First-principles data

Calculations on thallic fluoride [Pnma] with DFT-r2SCAN yield a mean Bader basin volume (Tl) of 13.4 Å³ and a mean Bader basin volume (F) of 12.2 Å³.

With DFT-r2SCAN, we obtain for Ba2CaUO6 [P21/c] a mean Bader charge (Ba) of 1.59 e, a mean Bader charge (Ca) of 1.58 e, a mean Bader charge (U) of 2.92 e and a mean Bader charge (O) of -1.28 e.

Calculations on CaCu3Ga2Ta2O12 [Pn-3] with r²SCAN+U yield an energy above hull of 35 meV/atom, a density of 7.39 g/cm³ and a formation energy with spin-orbit coupling of -2.277 eV/atom.

Calculations on Ca2RuO4 [I4/mmm] with DFT-r2SCAN yield a Curie Weiss temperature of 280 K.

Calculations on Cr6CN2 [P-31m] with DFT-r2SCAN yield a states at the Fermi level per eV per atom of its element (Cr 3d) of 0.49, a states at the Fermi level per eV per atom of its element (C 2p) of 0.087 and a states at the Fermi level per eV per atom of its element (N 2p) of 0.061.

With DFT-r2SCAN, we obtain for MgHfN2 [I41/amd] a bulk over shear modulus of 1.30, a longitudinal sound speed of 6.96 km/s, a transverse sound speed of 4.29 km/s, a mean sound speed of 4.73 km/s, a Debye temperature of 630 K and a minimum lattice thermal conductivity of 1.7 W/(m K).

Calculations on CaMg2Pd3 [P4/mmm] with DFT-r2SCAN yield a states at the Fermi level per eV per atom of its element (Ca 3d) of 0.37 and a states at the Fermi level per eV per atom of its element (Pd 4d) of 0.16.

With DFT-r2SCAN, we obtain for U2Rh2Sn [P4/mbm] a states at Fermi level with spin-orbit coupling of 1.19 per eV per atom.

With DFT-r2SCAN, we obtain for CsK2OsO4 [I-4m2] a mean Bader basin volume (Cs) of 30.9 Å³, a mean Bader basin volume (K) of 20.7 Å³, a mean Bader basin volume (Os) of 21.1 Å³ and a mean Bader basin volume (O) of 16.5 Å³.

With DFT-r2SCAN, we obtain for Y2AuSi [P21/m] a states at the Fermi level of 0.75 per eV per atom.

With r²SCAN+rVV10, we obtain for Fr2ICl [R-3m] an electrons per atom (filled shells, I 5p) of 5.7, a band centre from the valence band top (filled shells, I 5p) of -0.22 eV, an electrons per atom (filled shells, Cl 3p) of 5.8 and a band centre from the valence band top (filled shells, Cl 3p) of -1.15 eV.

Calculations on YCuSbO [P4/nmm] with DFT-r2SCAN yield a unscreened plasma energy of free electrons of 4.32 eV, a least unscreened plasma energy over polarisations of 0.43 eV, a lowest plasmon of 1.96 eV, a width of clear window above plasmon of 0.00 eV, a sunlight absorbed by an opaque piece of 54 % and a daylight through a 10 nm film of 82 %.